Simulation summary

crystal  system  theory  remark  result
bare W(110) slab  reaction SiH3(NSi2H6) → SiH2(NSi2H6)* + H* at a full inhibitor layer of butanethiol (bound by BuSH → C4H9S* + ½ H2; 6.1 per nm²), less one molecule per cell,, A = 1.48 nm² per cell  r²SCAN+rVV10  not checked against measurements; other bonds change too; the reference layer relaxed to a lower form  energy of the adsorbed products relative to the separated reactants -2.14 eV
clean TiN(100) surface  reaction Ru(tmm)(CO)3 → Ru(tmm)(CO)2* + CO* (Ru(tmm)(CO)3 = tricarbonyl(trimethylenemethane)ruthenium) at a full inhibitor layer of (dimethylamino)dimethyl(octyl)silane (bound by SiMe2(nOct)(NMe2) → SiC12H28N* + ½ H2; 1.1 per nm²), A = 1.78 nm² per cell  rev-vdW-DF2//r²SCAN+rVV10  not checked against measurements; other bonds change too  energy of the adsorbed products relative to the separated reactants -0.32 eV
amorphous WO$_{3}$, OH coverage 4.1 nm⁻² (native WOx model)  reaction O-[C6H11]* + MoCl5 → O-MoCl4* + [C6H11]Cl at a full inhibitor layer of 3-hexyne (bound by hexyne + H* → C6H11*; 2.7 per nm²), less one molecule per cell,, A = 1.46 nm² per cell  HSE06-D3(BJ)//r²SCAN+rVV10  not checked against measurements; its electronic state is in doubt; may be too low, as electrons probably enter the slab's coarsely sampled conduction band; one patch of a glass that a learned potential made; other bonds change too  energy of the adsorbed products relative to the separated reactants -0.28 eV; reaction energy including product desorption, relative to the separated reactants -0.22 eV
β-Si3N4(0001) with 6.0 OH and 6.0 NH per nm², carrying the product of O-H* + Ru(cymene)(chd) → O-Ru(cymene)(chd·H)*  reaction Ru(cymene)(chd·H)* + H2 → Ru(chd·H)(H2)* + cymene, A = 1.50 nm² per cell  HSE06-D3(BJ)//r²SCAN+rVV10  not checked against measurements; the slab has a lower form  reaction energy including product desorption, relative to the separated reactants 0.99 eV
bare cubic-phase TaN(100) with a distortion  reaction SiMe2(NMe2)2 → SiMe2(NMe2)* + NMe2* (SiMe2(NMe2)2 = bis(dimethylamino)dimethylsilane), A = 1.54 nm² per cell  rev-vdW-DF2//r²SCAN+rVV10  not checked against measurements; a structure isn't fully relaxed; its electronic state is in doubt; the ideal slab's distortion is peculiar to this cell  energy of the adsorbed products relative to the separated reactants -1.97 eV
amorphous MoO$_{3}$, OH coverage 4.1 nm⁻² (native MoOx model)  reaction Ru(tmm)(CO)3 → Ru(tmm)(CO)2* + CO (Ru(tmm)(CO)3 = tricarbonyl(trimethylenemethane)ruthenium) at a full inhibitor layer of ethanol (bound by EtOH + OH* → C2H5O* + H2O; 3.4 per nm²), less one molecule per cell,, A = 1.46 nm² per cell  HSE06-D3(BJ)//r²SCAN+rVV10  not checked against measurements; one patch of a glass that a learned potential made  energy of the adsorbed products relative to the separated reactants 0.72 eV; reaction energy including product desorption, relative to the separated reactants 0.87 eV
amorphous HfO2 with 6.7 OH per nm²  reaction O-H* + Si3H8 → O-SiH2(SiH3)* + SiH4, 1.19 nm² cell  ωB97M-V//r²SCAN+rVV10  not checked against measurements; one patch of a glass that a learned potential made  energy of the adsorbed products relative to the separated reactants -1.72 eV; reaction energy including product desorption, relative to the separated reactants -1.18 eV; gaseous product desorption energy 0.53 eV
bare Cu(100) slab  reaction HfCl4 → HfCl3* + Cl* at a full inhibitor layer of butanethiol (bound by BuSH → C4H9S* + ½ H2; 5.9 per nm²), A = 1.01 nm² per cell  optB88-vdW//r²SCAN+rVV10  not checked against measurements; includes a rearrangement of the surface; the inhibitors move aside, over an unknown barrier  energy of the adsorbed products relative to the separated reactants 0.87 eV